Calculated properties

| crystal | case | functional | remark | shortest edge of the pseudocubic cell [Å] | middle edge of the pseudocubic cell [Å] | longest edge of the pseudocubic cell [Å] |
|---|---|---|---|---|---|---|
| Al- and Ta-codoped o-Hf0.5Zr0.5O2 (Pca2₁), Al at 6.25% and Ta at 6.25% of the cation sublattice | film constrained in plane to the (001) net of the polar phase, biaxially strained by 0%, own lowest-energy orientation, alloy modeled by one Hf14Zr14Al2Ta2O64 SQS | r2SCAN+rVV10 | not checked against measurements | 4.998 | 5.039 | 5.252 |
| monoclinic HfO2 (P21/c) alloyed with Al and W at 12.5% and 6.25% of the metal sites, respectively | zero stress, one Hf26Al4W2O64 special quasirandom structure (SQS) | r2SCAN+rVV10 | not checked against measurements | 5.054 | 5.076 | 5.293 |